{"compound": "Ru₂InYO₇", "space_group": "Imma", "method": "optB88-vdW", "remark": "not the ground state", "calculated band gap [eV]": 0.00}